{"formula": "LaRhH4", "sg": "Immm", "xc": "r2SCAN shifted to the HSE06 gap", "refractive index along the a axis at 589 nm": 2.94, "refractive index nb at 589 nm": 3.44, "nc(589 nm)": 2.96}
{"formula": "Ag3ScCl6", "sg": "R-3", "xc": "r2SCAN shifted to the HSE06 gap", "energy at which direct absorption first reaches 1 per micrometre [eV]": 4.37, "calculated optical absorption onset relative to Eg [eV]": 0.08, "energy at which direct absorption first reaches 10 per micrometre [eV]": 4.44, "α_dir(589 nm) [per μm]": 0.00, "ideal solar cell efficiency for a 0.5 μm thick absorber with direct absorption only [%]": 0.0}